Task: estimate the r²SCAN ΔSCF on r²SCAN+rVV10 geometries result for a surface Rh atom (bonded to 9 Rh, and to Si of the adsorbate; 0.1 Å above the adsorbate-free surface's top heavy atom; one of 2 alike) beside reacted SiH2 (split into SiH (on Rh) and H (on Rh)) on pristine rhodium (111) substrate (areal coverage of 1.01 per square nanometer) (remark: its lab check passed, but had no case like this; other products may be lower).
Answer: Rh 3d5/2 BE (vs. E$_F$, one-point calibration to experiment) 306.96 eV, Rh 3d5/2 chemical shift referenced to the substrate's own Rh 3d5/2 line -0.26 eV, initial-state contribution to the Rh 3d5/2 core-level shift relative to the substrate peak -0.45 eV and final-state relaxation term in BE(Rh 3d5/2) − BE(substrate Rh 3d5/2) 0.19 eV